crystal, space group, case, method, remark, result
MgYAg2, Fm-3m, -, PET-OMAD-S (machine-learned potential), -, cell volume per atom 20.4 Å3/atom
Ag5Cu3, #123, under uniaxial strain of +1.5% in the [110] direction, PET-OMat-S (machine-learned potential), -, cell volume per atom 15.6 Å3/atom
C3Hf2Mo2, #139, -, r2SCAN, -, E_f -0.56 eV/atom
FeTi4, #87, 3 GPa, HSE06, without LO-TO splitting, ω_max(Γ) 316 1/cm
CrB-type yttrium monosilicide, -, -, AM05, -, mean density of states in a window of roughly ±0.2 eV centred on E_F 0.541 states/eV per atom; Fermi velocity averaged over the Fermi surface 4.307 10⁵ m/s
Mo3WO12, Cm, -, PBEsol, without LO-TO splitting, ω_max(Γ) 1008 1/cm
F3Na3O3Te, #146, 3 GPa, HSE06, without LO-TO splitting, ω_max(Γ) 825 1/cm
ScAlBi2O6, Cm, -, r2SCAN, -, direction-averaged optical dielectric constant 5.117; polarization-averaged long-wavelength refractive index 2.262
LaTeO, I4/mmm, -, PET-OMAD-S+D3(BJ) (machine-learned potential), -, lowest Γ-point phonon frequency excluding acoustic modes (imaginary reported as negative) 47.09 1/cm
ZnGeO3 (zinc metagermanate), #38, -, RPA@r2SCAN, -, E_f -1.77 eV/atom
Hf2S2Se3TeV, #8, -, optPBE-vdW, -, cell volume per atom 24.6 Å3/atom
InPt5, #189, -, r2SCAN-L, -, E_f -0.22 eV/atom
NaRhS2, R-3m, -, PET-MAD-S 1.6 (machine-learned potential), without LO-TO splitting, ω_max(Γ) 352 1/cm
AuBa2Sb, #166, -, vdW-DF3-opt1, -, computed minimum vertical band gap 0.946 eV
As4MoTaW2, #25, -, PET-MAD-S 1.6 (machine-learned potential), without LO-TO splitting, ω_max(Γ) 283 1/cm
BrCdCl5KSb, #1, -, r2SCAN, without LO-TO splitting, ω_max(Γ) 240 1/cm